Simulation summary

Formula; Symmetry; Method; Result
Mn5KSe8; C2/m, #12; DFT (r2SCAN); "principal EFG component Vzz at the K site 1.44 ×10²¹ V/m²; EFG asymmetry parameter η at the K site 0.93; magnitude of the K quadrupole coupling constant 2.09 MHz; maximum potassium nuclear quadrupole resonance (NQR) frequency 1.19 MHz"
NaFeS2O8; C2/m, #12; r2SCAN+U; "principal EFG component Vzz at the Na site -0.95 ×10²¹ V/m²; EFG asymmetry parameter η at the Na site 0.63; magnitude of the Na quadrupole coupling constant 2.38 MHz; maximum sodium nuclear quadrupole resonance (NQR) frequency 1.27 MHz; principal EFG component Vzz at the Fe site -2.41 ×10²¹ V/m²; EFG asymmetry parameter η at the Fe site 0.83"
BiSnZr; P4/nmm, #129; r2SCAN+rVV10; "principal EFG component Vzz at the Zr site -2.00 ×10²¹ V/m²; EFG asymmetry parameter η at the Zr site 0.00; magnitude of the Zr quadrupole coupling constant 8.52 MHz; maximum zirconium nuclear quadrupole resonance (NQR) frequency 2.56 MHz; principal EFG component Vzz at the Sn site -21.8 ×10²¹ V/m²; EFG asymmetry parameter η at the Sn site 0.00"
Ta2MnSe6; C2/m, #12; r2SCAN+rVV10; "principal EFG component Vzz at the Mn site 2.38 ×10²¹ V/m²; EFG asymmetry parameter η at the Mn site 0.07; magnitude of the Mn quadrupole coupling constant 19.0 MHz; maximum manganese nuclear quadrupole resonance (NQR) frequency 5.69 MHz; principal EFG component Vzz at the Ta site -11.9 ×10²¹ V/m²; EFG asymmetry parameter η at the Ta site 0.95"
SnZnK2Te4; I-42m, #121; r2SCAN+rVV10; "principal EFG component Vzz at the K site 1.60 ×10²¹ V/m²; EFG asymmetry parameter η at the K site 0.19; magnitude of the K quadrupole coupling constant 2.34 MHz; maximum potassium nuclear quadrupole resonance (NQR) frequency 1.18 MHz; principal EFG component Vzz at the Zn site -0.52 ×10²¹ V/m²; EFG asymmetry parameter η at the Zn site 0.00"
GaCu2Ba2; Immm, #71; DFT (r2SCAN); "principal EFG component Vzz at the Ba site -2.63 ×10²¹ V/m²; EFG asymmetry parameter η at the Ba site 0.17; magnitude of the Ba quadrupole coupling constant 15.0 MHz; maximum barium nuclear quadrupole resonance (NQR) frequency 7.53 MHz; principal EFG component Vzz at the Cu site 4.26 ×10²¹ V/m²; EFG asymmetry parameter η at the Cu site 0.59"
AlCu2Se2S; Cc, #9; DFT (r2SCAN); "principal EFG component Vzz at the Al site -1.05 ×10²¹ V/m²; EFG asymmetry parameter η at the Al site 0.70; magnitude of the Al quadrupole coupling constant 3.71 MHz; maximum aluminum nuclear quadrupole resonance (NQR) frequency 1.03 MHz; principal EFG component Vzz at the S site 1.82 ×10²¹ V/m²; EFG asymmetry parameter η at the S site 0.40"
C12H8Br2CuN2O5; P-1, #2; r2SCAN+rVV10; "principal EFG component Vzz at the Cu site 18.9 ×10²¹ V/m²; EFG asymmetry parameter η at the Cu site 0.34; magnitude of the Cu quadrupole coupling constant 100 MHz; maximum copper nuclear quadrupole resonance (NQR) frequency 51.2 MHz"
TcCdO4Br; C2/m, #12; DFT (r2SCAN); "principal EFG component Vzz at the Cd site 5.43 ×10²¹ V/m²; EFG asymmetry parameter η at the Cd site 0.25; principal EFG component Vzz at the Tc site 0.68 ×10²¹ V/m²; EFG asymmetry parameter η at the Tc site 0.42; magnitude of the Tc quadrupole coupling constant 2.11 MHz; maximum technetium nuclear quadrupole resonance (NQR) frequency 0.346 MHz"
InAu3Ca4; Pmmm, #47; DFT (r2SCAN); "principal EFG component Vzz at the In site 5.52 ×10²¹ V/m²; EFG asymmetry parameter η at the In site 0.18; magnitude of the In quadrupole coupling constant 103 MHz; maximum indium nuclear quadrupole resonance (NQR) frequency 17.1 MHz"
Ga3FeZr3Ge2; P-62m, #189; DFT (r2SCAN); "principal EFG component Vzz at the Zr site -1.96 ×10²¹ V/m²; EFG asymmetry parameter η at the Zr site 0.81; magnitude of the Zr quadrupole coupling constant 8.34 MHz; maximum zirconium nuclear quadrupole resonance (NQR) frequency 2.28 MHz; principal EFG component Vzz at the Fe site 1.61 ×10²¹ V/m²; EFG asymmetry parameter η at the Fe site 0.00"
GaIn2LiI4; P2/m, #10; r2SCAN+rVV10; "principal EFG component Vzz at the Li site 0.008 ×10²¹ V/m²; EFG asymmetry parameter η at the Li site 0.49; magnitude of the Li quadrupole coupling constant 0.0078 MHz; maximum lithium nuclear quadrupole resonance (NQR) frequency 0.004 MHz; principal EFG component Vzz at the Ga site 0.44 ×10²¹ V/m²; EFG asymmetry parameter η at the Ga site 0.80"
SrNi4Al8; I4/mmm; DFT (r2SCAN); "principal EFG component Vzz at the Sr site 2.39 ×10²¹ V/m²; EFG asymmetry parameter η at the Sr site 0.00; magnitude of the Sr quadrupole coupling constant 17.7 MHz; maximum strontium nuclear quadrupole resonance (NQR) frequency 2.94 MHz; principal EFG component Vzz at the Ni site -2.49 ×10²¹ V/m²; EFG asymmetry parameter η at the Ni site 0.60"
BaOHBr; Pnma, #62; DFT (r2SCAN); "principal EFG component Vzz at the Br site -3.00 ×10²¹ V/m²; EFG asymmetry parameter η at the Br site 0.78; magnitude of the Br quadrupole coupling constant 22.4 MHz; maximum bromine nuclear quadrupole resonance (NQR) frequency 12.3 MHz"
PdRh9Mn2; P4/mmm, #123; DFT (r2SCAN); "principal EFG component Vzz at the Mn site -0.63 ×10²¹ V/m²; EFG asymmetry parameter η at the Mn site 0.00; magnitude of the Mn quadrupole coupling constant 5.02 MHz; maximum manganese nuclear quadrupole resonance (NQR) frequency 1.51 MHz; principal EFG component Vzz at the Pd site -0.03 ×10²¹ V/m²"
GaMgYGe2; P3m1, #156; DFT (r2SCAN); "principal EFG component Vzz at the Ga site -1.05 ×10²¹ V/m²; EFG asymmetry parameter η at the Ga site 0.00; magnitude of the Ga quadrupole coupling constant 4.32 MHz; maximum gallium nuclear quadrupole resonance (NQR) frequency 2.16 MHz"
LiBH3; C2/m, #12; DFT (r2SCAN); "principal EFG component Vzz at the Li site -0.052 ×10²¹ V/m²; EFG asymmetry parameter η at the Li site 0.18; magnitude of the Li quadrupole coupling constant 0.051 MHz; maximum lithium nuclear quadrupole resonance (NQR) frequency 0.025 MHz; principal EFG component Vzz at the B site -0.85 ×10²¹ V/m²; EFG asymmetry parameter η at the B site 0.07"
AuSrBaSi3; Fmmm, #69; DFT (r2SCAN); "principal EFG component Vzz at the Ba site -6.17 ×10²¹ V/m²; EFG asymmetry parameter η at the Ba site 0.66; magnitude of the Ba quadrupole coupling constant 35.2 MHz; maximum barium nuclear quadrupole resonance (NQR) frequency 18.8 MHz; principal EFG component Vzz at the Sr site -1.60 ×10²¹ V/m²; EFG asymmetry parameter η at the Sr site 0.25"
La3PN; P21/m; r2SCAN+rVV10; "principal EFG component Vzz at the N site 1.81 ×10²¹ V/m²; EFG asymmetry parameter η at the N site 1; magnitude of the N quadrupole coupling constant 0.896 MHz; maximum nitrogen nuclear quadrupole resonance (NQR) frequency 0.895 MHz"
RhLiK3O4; C2/c, #15; DFT (r2SCAN); "principal EFG component Vzz at the Li site -0.115 ×10²¹ V/m²; EFG asymmetry parameter η at the Li site 0.75; magnitude of the Li quadrupole coupling constant 0.111 MHz; maximum lithium nuclear quadrupole resonance (NQR) frequency 0.061 MHz; principal EFG component Vzz at the Rh site 11.4 ×10²¹ V/m²; EFG asymmetry parameter η at the Rh site 0.18"
AgMg2Ca3; Cmmm, #65; DFT (r2SCAN); "principal EFG component Vzz at the Ag site 1.37 ×10²¹ V/m²; EFG asymmetry parameter η at the Ag site 0.32"
GaPoI; Pnnm; r2SCAN+rVV10; "principal EFG component Vzz at the I site 55.2 ×10²¹ V/m²; EFG asymmetry parameter η at the I site 0.08; magnitude of the I quadrupole coupling constant 918 MHz; maximum iodine nuclear quadrupole resonance (NQR) frequency 275 MHz"
GaMnTeO6; C2/c, #15; r2SCAN+U; "principal EFG component Vzz at the Mn site -4.36 ×10²¹ V/m²; EFG asymmetry parameter η at the Mn site 0.52; magnitude of the Mn quadrupole coupling constant 34.8 MHz; maximum manganese nuclear quadrupole resonance (NQR) frequency 9.97 MHz; principal EFG component Vzz at the Ga site -6.92 ×10²¹ V/m²; EFG asymmetry parameter η at the Ga site 0.45"
Ga2Pd5Ca; Immm, #71; DFT (r2SCAN); "principal EFG component Vzz at the Ca site 1.35 ×10²¹ V/m²; EFG asymmetry parameter η at the Ca site 0.13; magnitude of the Ca quadrupole coupling constant 1.33 MHz; maximum calcium nuclear quadrupole resonance (NQR) frequency 0.285 MHz; principal EFG component Vzz at the Ga site 4.83 ×10²¹ V/m²; EFG asymmetry parameter η at the Ga site 0.89"